Within HSE06, a tin–nitrogen defect pair (Sn_{Ga}–N_{i}) in α-gallium nitride (energetically preferred configuration in each charge state) (remark: not checked against measurements) is found to have a P_min (q = 0), lowest principal value of the elastic dipole tensor Pij (P > 0 for expansion) of 13.4 eV, a median of the three elastic dipole tensor eigenvalues for the defect with charge 0 (positive when the crystal tends to expand) of 22.3 eV and a highest principal component of the elastic dipole tensor, P_max (charge state 0, positive for expansion of the host) of 23.5 eV. wurtzite ZnS doped with 33.3% Cd on the cation sites (zero pressure, one Zn32Cd16S48 SQS, single-domain state) was studied in r2SCAN+rVV10 (remark: not checked against measurements), where its elastic constant C11 equals 110 GPa, its elastic constant C12 equals 59 GPa, its elastic constant C13 equals 49 GPa, its elastic constant C33 equals 129 GPa and its elastic constant C44 equals 22 GPa. Within transition-state theory on RPBE with r2SCAN+rVV10's prefactor, a single Na atom adsorbed on Al(111) (remark: the same calculation in r2SCAN+rVV10 missed its lab check on barriers; only a scale, as the barrier is under 3 kT) is found to have a site-to-site jump frequency per path along the easiest direction at 25 °C of 6.9e+11 s⁻¹, a site-to-site jump frequency per path along the easiest direction at 100 °C of 7.6e+11 s⁻¹, a site-to-site jump frequency per path along the easiest direction at 250 °C of 8.3e+11 s⁻¹ and a site-to-site jump frequency per path along the easiest direction at 400 °C of 8.8e+11 s⁻¹. Within HSE06, a chromium substitutional on boron (Cr_{B}) in cubic boron arsenide (N↑ − N↓ equivalent to 3 μB at q = 0 and 4 μB at q = -1) is found to have a configuration coordinate displacement ΔQ for the 0/-1 transition of 2.50 amu^½ Å and a ΔR_max between charge states 0 and -1 of 0.18 Å. A Cl atom (in BCl2; bonded to B, and to 2 W of the surface) of the adsorbed product of the step BCl3 → BCl2* + Cl* on pristine W(110) (adsorption density 0.88 nm⁻²) was studied in r2SCAN ΔSCF on r2SCAN+rVV10 geometries (remark: not checked against measurements; the product may have lower forms), where its Cl 2p3/2 binding energy shift relative to Cl bonded to B in gas-phase BCl3 (work function of the adsorbate-free surface added) equals -2.03 eV, its Cl 2p3/2 BE shift, initial-state part (adsorbate-free surface WF added, reference: Cl bonded to B in gas-phase BCl3) equals 1.42 eV and its Cl 2p3/2 BE shift due to final-state effects, referenced to Cl bound to B in BCl3 vapor (WF of the adsorbate-free surface added to the BE) equals -3.45 eV. Within rev-vdW-DF2, an ordered monolayer of the carboxylic acid C13H23F3O2 (R-COOH → RCOO* + ½ H2, R = 12,12,12-trifluorododecyl) on pristine Co(0001) (Γ = 3.81 molecules nm⁻², 1/cell) (remark: this kind of calculation missed its lab check; such changes were mostly too negative) is found to have a ΔΦ of -0.56 eV. the surface reaction cyclo[CH(CH2CH3)CH2CH2CH2CH2](ads) → cyclo[C(CH2CH3)CH2CH2CH2CH2](ads) + H(ads) on Rh(100) was studied in rev-vdW-DF2, where its breaking C-H bond distance at the TS equals 1.55 Å, its magnitude of the TS imaginary frequency with the slab atoms held fixed equals 797 1/cm, its transition-state net Bader charge of the adsorbate equals 0.02 e and its ΔE_ZPE‡ for the forward reaction equals -0.17 eV. Within rev-vdW-DF2//r2SCAN+rVV10, the reaction Zr(HCOO)* + 3 F* → ZrF3(HCOO)(g) at the added Zr atom (originally bonded to 6 F) on β-ZrF4(100) with one ZrF4 adunit (cell area 1.54 nm²) (remark: not checked against measurements) is found to have a ΔE_des of the etch product of 1.87 eV. Within HSE06, Sc on Hf's site next to Si on Hf's site in HfO2 (Pca21) (charge 0, spin 1/2, about C1 symmetry, nucleus: Hf with 7 O at 2.05 to 2.37 Å, 3.57 Å from the atom with the most spin) (remark: a lower, rearranged state exists; the electron may be partly the host's own; the isotropic part lacks core polarization) is found to have an A_iso(¹⁷⁷Hf) of -4.07 MHz and an axial part (A∥ − A_iso)/2 of the ¹⁷⁷Hf hyperfine tensor of 0.13 MHz. A germanium–zinc defect pair (Ge_{Al}–Zn_{Al}) in w-aluminum nitride (defect charge -1, electron spin 1/2, point symmetry ~C1) was studied in HSE06 (remark: this charge is never the stable one), where its net spin magnetization summed over all Al sites equals 0.18 electrons, its net spin magnetization summed over all Ge sites equals 0.28 electrons, its net spin magnetization summed over all N sites equals 0.54 electrons and its net spin magnetization summed over all Zn sites equals 0.00 electrons. An ordered monolayer of the phosphonic acid C11H23O3P (R-PO(OH)2 → RPO3H* + ½ H2, R = undec-10-enyl) on bare Ir(111) (4.49 molecules per nm², 2 per cell) was studied in BEEF-vdW on rev-vdW-DF2 geometries (remark: not checked against measurements), where its Φ_bare equals 5.72 eV. The removal of one surface atom as AuF3(g) on bare Au(100) following fluorine adsorption, 5.9 × 10¹⁴ cm⁻² F added (cell area 1.34 nm²) was studied in RPBE//r2SCAN+rVV10 (remark: not checked against measurements; an upper bound), where its lowest-energy removal cost among the sites examined, any ligands taken off the surface equals 2.00 eV. Within LAK on r2SCAN geometries, an O atom (bonded to 1 Ga and 2 Zn at 1.81 to 1.96 Å) in amorphous Ga-Zn-O with Ga:Zn = 1:2 (defect-free, melt-quenched sample 6) (remark: such values missed their lab check; a learned potential made the glass) is found to have an oxygen-17 quadrupolar coupling C_Q of 3.42 MHz. Within B3LYP-D4/C-PCM with 12 explicit outer waters, aqueous [Zn(C6H18N4)(H2O)2]²⁺ (octahedral, singlet, ligand bound by 4 amine N; ligand, in any protonation state: triethylenetetramine) is found to have a mean zinc–amine nitrogen bond length of 2.153 Å, a d_avg(Zn–OH₂) of 2.300 Å, a no. of H-bonds donated to outer H₂O of 7 and a count of accepted hydrogen bonds from outer-sphere water of 2. gaseous CrOCl4 (name: tetrachlorooxochromium) was studied in G0W0@ωB97X-D3(BJ)//ωB97X-D3(BJ) (remark: not checked against measurements; spin-contaminated), where its binding energy of occupied level 25, counted from the highest, with levels of like energy grouped equals 25.6 eV, its binding energy of occupied level 26, counted from the highest, with levels of like energy grouped equals 26.5 eV, its binding energy of occupied level 27, counted from the highest, with levels of like energy grouped equals 27.2 eV and its binding energy of occupied level 28, counted from the highest, with levels of like energy grouped equals 30.5 eV. Sn on Mg's site in MgO (Fm-3m) (net spin 0 μB at charge +2 and 1 μB at charge +1) was studied in HISS (remark: one charge is never the lowest (negative U); such values missed their lab check), where its ΔE_rel at q = +2, initial geometry q = +1 equals 1.85 eV, its Huang–Rhys factor in charge state +2, starting from the geometry of charge state +1 equals 22, its effective harmonic phonon energy of the q = +2 potential energy curve in the +2/+1 configuration coordinate diagram equals 83 meV, its ΔE_rel at q = +1, initial geometry q = +2 equals 1.69 eV, its Huang–Rhys factor in charge state +1, starting from the geometry of charge state +2 equals 21 and its effective harmonic phonon energy of the q = +1 potential energy curve in the +2/+1 configuration coordinate diagram equals 78 meV.